Simulation summary

Q: What does rev-vdW-DF2 give for the reaction Ru(CO)5* → Ru(CO)4* + CO* on Ru(0001) precovered with 7.5 H per nm² (1.59 nm² cell)?
A: The Ru-O bond length in the transition state (breaking bond) is 2.88 angstrom, the rigid-slab imaginary frequency at the first-order saddle point, given as a positive number is 51 cm⁻¹, the q_ads(TS), net Bader charge is -1.27 e and the E_ZPE(TS) − E_ZPE(IS) is 0.00 eV.